PBEsol ΔSCF on r2SCAN+rVV10 geometries gives a surface Hf atom (bonded to 5 O, and to F of the adsorbate; 1.2 Å below the adsorbate-free surface's top heavy atom) beside reacted MoF6 (split into F5MoO (with O from the slab, on Hf) and F (on Hf)) on hydroxylated monoclinic HfO2(001), with 7.6 bridging OH per nm² (coverage 0.95 per nm²) (remark: its lab check passed, but had no case like this; its calibration, in a metal, may not carry over; other products may be lower; less sure for a transition metal in a compound) a BE(Hf 4f7/2) relative to E_vac of the surface prior to adsorption (single-line experimental calibration) of 21.61 eV.